Computed values

Li2IBr (P3m1) was studied in r2SCAN+rVV10, where its calculated direct band gap equals 4.66 eV and its calculated Eg^SOC equals 4.33 eV. C5H9N3 (P212121) was studied in hybrid DFT (HSE06), where its calculated direct band gap equals 5.21 eV and its calculated Eg^SOC equals 5.11 eV. Ge (Pbcm, No. 57) was studied in hybrid DFT (HSE06), where its calculated direct band gap equals 0.85 eV and its calculated Eg^SOC equals 0.83 eV. Within hybrid DFT (HSE06), LiRaYO3 (Cmcm, No. 63) is found to have a calculated direct band gap of 4.79 eV, a calculated Eg^SOC of 4.54 eV and a calculated smallest same-k valence-to-conduction gap with SOC of 4.74 eV.